A7 Sb was studied in WC (remark: doubtful: it includes the strain energy of another functional's geometry), where its structural energy difference relative to the Pm3̄m form equals -51.33 meV per atom.
Within hybrid DFT (HSE06), Na₃SI [R3m, rhombohedral] (remark: doubtful: it includes the strain energy of another functional's geometry) is found to have a structural energy difference relative to the Pm3̄m form of -0.04 meV per atom.
Within DFT (PBEsol), CsPbBr₃ [I4/mcm, tetragonal] is found to have a structural energy difference relative to the Pm3̄m form of -13.16 meV per atom.
Within rSCAN, rhombohedral BaTiO₃ [R3m, rhombohedral] (remark: doubtful: it includes the strain energy of another functional's geometry) is found to have a structural energy difference relative to the Pm3̄m form of -2.28 meV per atom.
Within PBE+D3, CsPbCl3 [Amm2] is found to have a structural energy difference relative to the Pm3̄m form of -2.05 meV per atom.
Within DFT (PBE), YAlO3 [R-3c] (remark: doubtful: it includes the strain energy of another functional's geometry) is found to have a structural energy difference relative to the Pm3̄m form of -115.6 meV per atom.
NaNbO₃ [R3m, rhombohedral] was studied in WC (remark: doubtful: it includes the strain energy of another functional's geometry), where its structural energy difference relative to the Pm3̄m form equals -6.11 meV per atom.
LaAlO₃ [Imma, orthorhombic] was studied in PBEsol+D3(BJ) (remark: doubtful: it includes the strain energy of another functional's geometry), where its structural energy difference relative to the Pm3̄m form equals -4.39 meV per atom.
Te [C2/m, monoclinic] was studied in PET-OMat-S (machine-learned potential) (remark: doubtful: it includes the strain energy of another functional's geometry), where its structural energy difference relative to the Pm3̄m form equals 0.06 meV per atom.
tetragonal perovskite KNbO₃ was studied in DFT (PBE), where its structural energy difference relative to the Pm3̄m form equals -15.04 meV per atom.
A15 Cr₃Ge was studied in MACE-MPA-0 (machine-learned potential), where its structural energy difference relative to the Pm3̄m form equals -254.5 meV per atom.
Within DFT (PBEsol), cubic PbZrO₃ (relaxed from Pmmm) is found to have a structural energy difference relative to the Pm3̄m form of 0.00 meV per atom.
cubic BaZrO₃ [Pm3̄m, cubic] (initial symmetry R3m) was studied in DFT (PBEsol), where its structural energy difference relative to the Pm3̄m form equals 0.00 meV per atom.
Within revPBE, SrTiO3 [P4mm] (remark: doubtful: it includes the strain energy of another functional's geometry) is found to have a structural energy difference relative to the Pm3̄m form of -0.29 meV per atom.
Within DFT (PBEsol), RhGe [P6₃mc, hexagonal] (remark: doubtful: it includes the strain energy of another functional's geometry) is found to have a structural energy difference relative to the Pm3̄m form of 434.9 meV per atom.
Within DFT (r2SCAN), In [C2/m, monoclinic] (remark: doubtful: it includes the strain energy of another functional's geometry) is found to have a structural energy difference relative to the Pm3̄m form of -45.84 meV per atom.
PbSe [Cmcm, orthorhombic] was studied in DFT (r2SCAN) (remark: doubtful: it includes the strain energy of another functional's geometry), where its structural energy difference relative to the Pm3̄m form equals -224.5 meV per atom.
PbTiO3 [I4/mcm] was studied in revPBE (remark: doubtful: it includes the strain energy of another functional's geometry), where its structural energy difference relative to the Pm3̄m form equals -0.77 meV per atom.
Within DFT (PBEsol), cubic perovskite BaSnO₃ (initial space group Amm2) is found to have a structural energy difference relative to the Pm3̄m form of -0.01 meV per atom.
LiNbO₃ [P4/mbm, tetragonal] was studied in DFT (r2SCAN) (remark: doubtful: it includes the strain energy of another functional's geometry), where its structural energy difference relative to the Pm3̄m form equals -72.02 meV per atom.
Within DFT (LDA), CsPbF₃ [I4/mcm, tetragonal] (remark: doubtful: it includes the strain energy of another functional's geometry) is found to have a structural energy difference relative to the Pm3̄m form of -12.26 meV per atom.
RbAgF3 [Pm-3m] (started as I4/mcm) was studied in DFT (PBE), where its structural energy difference relative to the Pm3̄m form equals -0.48 meV per atom, its Poisson's ratio (Voigt–Reuss–Hill average) equals 0.341, its isotropic aggregate V_P equals 4.189 km/s, its isotropic aggregate V_S equals 2.059 km/s and its Debye characteristic temperature from elastic data equals 264.7 K.
Within HSEsol, cubic PbHfO3 [Pm-3m] (started as Pmmm) (remark: doubtful: it includes the strain energy of another functional's geometry) is found to have a structural energy difference relative to the Pm3̄m form of 0.01 meV per atom.
LaGaO₃ [I4/mcm, tetragonal] was studied in DFT (PBEsol), where its structural energy difference relative to the Pm3̄m form equals -45.01 meV per atom.
tetragonal SrSnO₃ was studied in DFT (PBE), where its structural energy difference relative to the Pm3̄m form equals -32.83 meV per atom.
Sn [Fmmm] was studied in DFT (r2SCAN) (remark: doubtful: it includes the strain energy of another functional's geometry), where its structural energy difference relative to the Pm3̄m form equals 100.2 meV per atom.
Within DFT (PBE), Bi [P63/mmc] (remark: doubtful) is found to have a structural energy difference relative to the Pm3̄m form of 82.96 meV per atom.
CuHg₃ [Fm3̄m, cubic] was studied in MACE-MPA-0 (machine-learned potential), where its structural energy difference relative to the Pm3̄m form equals 25.14 meV per atom.
Within DFT (PBE), AgNbO₃ [R3̄, rhombohedral] is found to have a structural energy difference relative to the Pm3̄m form of -56.21 meV per atom.
high-temperature BaGeO₃ was studied in DFT (PBEsol), where its structural energy difference relative to the Pm3̄m form equals -120.2 meV per atom.
Within MACE-MPA-0+D3(BJ) (machine-learned potential), tetragonal SrZrO₃ is found to have a structural energy difference relative to the Pm3̄m form of -49.24 meV per atom.
Within vdW-DF, BaPbO₃ [Imma, orthorhombic] (starting from the Imma phase) is found to have a structural energy difference relative to the Pm3̄m form of -42.06 meV per atom.